Crystal  Space group  Theory  Bulk modulus [GPa]
Ca2HfO4  Pbca  r2SCAN meta-GGA  137
CuS32Ti15  Cm  r2SCAN meta-GGA  49
Sc2In4O9  P-3c1  r2SCAN+rVV10  185
Na3O6SbSr2  Fddd  r2SCAN meta-GGA  71
K7Al2Sb5  P21/m  r2SCAN+rVV10  22
AgAs16In15  I-43m  r2SCAN+rVV10  60
Na3O6SbZn2  C2/m  r2SCAN meta-GGA  113
CuC6O4N6H4  C2/m  r2SCAN+rVV10  21
In3AsTe3  Cm  r2SCAN+rVV10  33
AlHf4N3  P63/mmc  r2SCAN meta-GGA  205
YMn2O5  Pbam  r2SCAN meta-GGA  180
BiPd7Sb16Sm8  I-4m2  r2SCAN meta-GGA  74
LiN4Ti3  Cmmm  r2SCAN meta-GGA  243
Bi3Nb12O36Re  P1  r2SCAN meta-GGA  91
AgCd2GaS4  Pmn21  r2SCAN meta-GGA  63
As2LiPd7  I4/mmm  GGA-PBEsol  150